Calculated properties

harmonic transition-state theory on RPBE//rev-vdW-DF2 predicts that the reaction Rh(hfac)(CO)2* → Rh(CO)2* + hfac* on Rh(111) precovered with 5.7 CO per nm² (1.57 nm² cell, hfac: hexafluoroacetylacetonate) (remark: the barrier may be too high, as the path starts above the reactants' lowest state; may be too fast, as any rise to the separated fragments isn't counted) has a log10 of the reaction probability per collision from the gas (300 °C, if the layer doesn't block it) of -30.3.

r2SCAN meta-GGA gives an In atom (bonded to 6 O; 3.99 Å from the defect) at interstitial H (charge -1; as a hydroxyl; nearest metals Zn at 2.5 Å, Zn at 2.5 Å, In at 2.6 Å, In at 2.9 Å and In at 3.1 Å) in amorphous In-Zn mixed oxide with a molar In-to-Zn ratio of 1:1 (remark: such values missed their lab check, which had only other elements; a learned potential made the glass; it may ionize in a larger cell; metals trap two of the electrons, and in HSE06 such forms are almost never as stable as charge +1; includes a lasting rearrangement of the glass) a quadrupole coupling C_Q of ¹¹⁵In of 208 MHz and a field-gradient asymmetry η of 0.27.

rev-vdW-DF2 predicts that the reaction H2O* + I* → HI* + OH* on Ni/Si-terminated NiSi(010) (axes b < a < c) (remark: this method missed its lab check) has an activation barrier from the separately adsorbed reactants of 0.88 eV.

PBEsol ΔSCF on r²SCAN+rVV10 geometries predicts that a C atom (in C12H9Co2O6; bonded to O and Co; C-O 1.14 Å, C-Co 1.77 Å; one of 3 alike) of reacted dicobalt hexacarbonyl tert-butylacetylene (split into C12H9Co2O6 (on N and Si) and H (on N)) on clean β-Si₃N₄(0001) slab (at a coverage of 0.67/nm²) (remark: its lab check passed, but had no case like this; the surface is metastable, as it has a lower form; other products may be lower; less sure, as electrons probably drifted into a level that the hole pulls down) has a core-level C 1s binding energy (from the vacuum level of the adsorbate-free surface, calibrated to one measured line) of 292.08 eV.

r²SCAN+rVV10 on rev-vdW-DF2 geometries predicts that an ordered monolayer of the carboxylic acid C12H25NO2 (R-COOH → RCOO* + H*, R = 11-aminoundecyl, H* on a surface anion) on pristine (101) face of TiO₂ in the anatase structure (5.17 molecules/nm², 2 per cell) (remark: not checked against measurements) has a reaction energy per molecule (from the uncoated surface and the gas, negative if favourable) of -2.34 eV.

DFT (PBEsol) predicts that interfacial H in the Ir(111)/N-TaN(0001) coincidence interface (N-terminated TaN, WC structure type) (area per solute 1.02 nm², supercell with 16:13 surface cells, rotation angle 13.9°, in-plane strains in TaN of 2.7% and 2.7%) (remark: the same calculation in r2SCAN missed its lab check; an idealized interface, with no sites tried inside the TaN; the fracture surfaces are metastable) has a Rice-Wang change in the work of separation per solute atom (negative if embrittling) (solute on the Ir fracture surface) of -0.29 eV.

r2SCAN meta-GGA predicts that C on Si's site next to interstitial Na in diamond cubic Si (Fd-3m) (net spin 0 μB at charge +1 and 1 μB at charge 0) (remark: a lower electronic state was found; one charge is never the lowest (negative U); the pair isn't bound at some charges; from an extrapolated curve; such values missed their lab check) has a relaxation energy (charge 0, from the geometry of charge +1) of 0.35 eV.

HISS predicts that a Si vacancy with added 3 H near the interface of nitrided SiO2 on 4H-SiC(11-20) (2.2 Å into the 4H-SiC from interface 1) (remark: one site in one model; one charge is only metastable; the defect moves or rebonds away from this site; includes a wider rearrangement of the stack; its depth differs with its charge; the same calculation in HSE06 missed its lab check) has a transition level above valence band of 4H-SiC (+3/+1) of -0.30 eV and a transition level above valence band of 4H-SiC (+2/+1) of -1.19 eV.